Computed values

3-atom Pt cluster on β-Si$_3$N$_4$(10-10) with 4.5 NH$_2$ and 4.5 NH per nm², lowest-energy structure found, unreacted with the surface; rev-vdW-DF2 (remark: the same calculation in r2SCAN+rVV10 missed its lab check; an atom lies within the surface; may include a change of the surface itself); binding energy per atom against isolated adatoms (positive if bound): 1.18 eV; energy to detach one atom as an isolated adatom: 2.44 eV
Ru 2-mer on clean Si(100) reconstructed p(2×2) with buckled dimers, lowest-energy motif found, surface reactions not excluded; rev-vdW-DF2 (remark: the same calculation in r2SCAN+rVV10 missed its lab check; an atom lies within the surface; the lowest form lies wholly beneath the top layer; it reacts with the surface, and a lower structure may well be missing); binding energy per atom against isolated adatoms (positive if bound): -0.70 eV; energy per atom relative to the bulk metal: 0.16 eV; binding energy per atom against free atoms (positive if bound): 7.00 eV